First-principles data

| crystal | case | theory | remark | result |
|---|---|---|---|---|
| TiN(111), with a full layer of O in the places of the next N, and H on one O in three, carrying the product of O-H* + MoO2Br2 → O-MoO2Br* + HBr | reaction MoO2Br* + H2 → MoHOBr(OH)*, 0.93 nm² cell | r2SCAN+rVV10 | not checked against measurements; a higher saddle may lie on the way; other bonds change too; the reference surface relaxed to a lower form | activation barrier from the adsorbed state 1.36 eV; ETS relative to the separated reactants 1.29 eV |
| clean NiSi(010) (Pnma setting, b the shortest axis) | reaction Ru(EtCp)2 → C14H17Ru* + H* (by C-H scission; Ru(EtCp)2 = bis(ethylcyclopentadienyl)ruthenium), 1.13 nm² cell | RPBE//r2SCAN+rVV10 | r2SCAN+rVV10 missed its lab check on barriers; a higher saddle may lie on the way; crowded by its periodic images; the adsorbed molecule has a nearly broken bond; the slab has a lower form | activation barrier from the adsorbed state 0.97 eV |
| Cu2O(100) with 5.6 bridging OH per nm² (a model of copper's native oxide), carrying the product of O-H* + Ru(acac)2(CO)2 → O-Ru(acac)(CO)2* + Hacac | reaction Ru(acac)(CO)2* + H2 → RuH(CO)2* + Hacac, 1.43 nm² cell | r2SCAN+rVV10 | not checked against measurements; a lower path may exist; the precursor's own reaction is doubtful; the reference surface relaxed to a lower form; the surface rearranged as it relaxed | activation barrier from the adsorbed state 1.33 eV; ETS relative to the separated reactants 0.89 eV |
| native cobalt oxide, modelled as wurtzite CoO(0001) with 5.7 bridging OH/nm² | reaction O-H* + RuCpEt(CO)2 → O-Ru(C5H5)(CO)2* + C2H6 (RuCpEt(CO)2 = dicarbonyl(cyclopentadienyl)(ethyl)ruthenium), 1.40 nm² cell | r2SCAN+rVV10 | this method missed its lab check on barriers | activation barrier from the adsorbed state 1.64 eV; ETS relative to the separated reactants 0.77 eV |
| hydroxylated monoclinic ZrO2(-111), with 4.5 bridging OH per nm² | reaction C2H5O* + H2O → EtOH + OH* at a full inhibitor layer of ethanol (bound by EtOH + OH* → C2H5O* + H2O; 4.5 per nm²), 1.33 nm² cell | r2SCAN+rVV10 | this method missed its lab check on layers' densities and losses; a lower path may exist | activation barrier from the adsorbed state 0.90 eV; ETS relative to the separated reactants -0.38 eV |
| a-SiO2:OH (4.1 per nm²) with O-Ru(cymene)(chd·H)* from the O-H* + Ru(cymene)(chd) step | reaction Ru(cymene)(chd·H)* + H2 → RuH(cymene)* + chd·H2, 1.45 nm² cell | ωB97M-V//r2SCAN+rVV10 | not checked against measurements; a higher saddle may lie on the way; a lower path may exist; a structure isn't fully relaxed; one patch of a glass that a learned potential made; the precursor's own reaction is doubtful; the slab has a lower form | activation barrier from the adsorbed state 1.60 eV; ETS relative to the separated reactants 1.42 eV |
| amorphous WO3 with 4.1 OH/nm² (native-oxide model for W) after O-H* + MoO2Br2 → O-MoO2Br* + HBr | reaction MoO2Br* + H2 → MoHOBr(OH)*, 1.46 nm² cell | rev-vdW-DF2//r2SCAN+rVV10 | not checked against measurements; one patch of a glass that a learned potential made | activation barrier from the adsorbed state 1.48 eV; ETS relative to the separated reactants 1.37 eV; reaction energy from the separated reactants to the adsorbed products 0.33 eV |
| amorphous Ta2O5 with 4.7 OH per nm², carrying the product of Ru(chd)(CO)3 → Ru(chd)(CO)2* + CO | reaction Ru(chd)(CO)2* + H2 → Ru(chd)(CO)(H2)* + CO, 1.27 nm² cell | optB88-vdW//r2SCAN+rVV10 | not checked against measurements; one patch of a glass that a learned potential made; the ligand could probably leave far faster unaided; the precursor's own reaction is doubtful; the slab has a lower form | activation barrier from the adsorbed state 1.67 eV; ETS relative to the separated reactants 1.56 eV |